| crystal | symmetry | system | functional | photon energy at which the absorption coefficient reaches 10 μm⁻¹ [eV] | R at 589 nm [%] | 589 nm refractive index | 589 nm extinction coefficient | 193 nm refractive index | 193 nm extinction coefficient |
|---|---|---|---|---|---|---|---|---|---|
| cesium tantalum niobium telluride (Cs<sub>6</sub>TaNbTe<sub>8</sub>) | P-43m, no. 215 | - | DFT (r2SCAN) | 2.055 | 25.17 | 2.869 | 0.605 | 1.632 | 1.574 |
| CdSnO3 | R-3c | -1% biaxial strain in the (0001) plane | DD-r²SCANH | 4.498 | 10.43 | 1.954 | 0.000 | 2.125 | 0.373 |